[DD-PBE0 on HSE06 geometries] wurtzite gallium nitride (P63mc), native nitrogen interstitial neighboring an iron-on-gallium substitution (N_i–Fe_Ga), charge +1, spin 5/2, about C1 symmetry, nucleus: Ga with 4 N at 1.93 to 1.96 Å, 3.17 Å from the atom with the most spin (remark: a state with opposed spins is lower; not HSE06's ground state): ⁶⁹Ga quadrupolar coupling constant C_Q = 4.67 MHz, Voronoi spin population of the atom = 0.008 electrons